{"compound": "Ag3Cu2F7", "space_group": "I4/mmm", "method": "DFT (r2SCAN)", "net magnetization [μB/atom]": 0.0}
{"compound": "C9H13EuN4O9", "space_group": "P-1", "method": "r2SCAN+rVV10", "net magnetization [μB/atom]": 0.2}
{"compound": "Co5RhO8", "space_group": "R-3m", "method": "r2SCAN+U", "net magnetization [μB/atom]": 0.0}
{"compound": "La12Co5Ge", "space_group": "Immm", "method": "DFT (r2SCAN)", "net magnetization [μB/atom]": 0.0}
{"compound": "Sr2LaAg", "space_group": "P4mm", "method": "DFT (r2SCAN)", "net magnetization [μB/atom]": 0.2}
{"compound": "Fe2NbAl", "space_group": "P4/mmm", "method": "DFT (r2SCAN)", "net magnetization [μB/atom]": 0.0}
{"compound": "CaY3Co8P8", "space_group": "P4/mmm", "method": "DFT (r2SCAN)", "net magnetization [μB/atom]": 0.0}
{"compound": "NaCoNp2O8", "space_group": "Cmmm", "method": "DFT (r2SCAN)", "net magnetization [μB/atom]": 0.5}
{"compound": "Zr4CuSi", "space_group": "P4/mcc", "method": "DFT (r2SCAN)", "net magnetization [μB/atom]": 0.1}
{"compound": "Sr2CoIn3", "space_group": "P63/mmc", "method": "DFT (r2SCAN)", "net magnetization [μB/atom]": 0.0}
{"compound": "NiRh2F11", "space_group": "Iba2", "method": "r2SCAN+U+rVV10", "net magnetization [μB/atom]": 0.4}
{"compound": "Ba6Te5", "space_group": "C2/m", "method": "r2SCAN+rVV10", "net magnetization [μB/atom]": 0.1}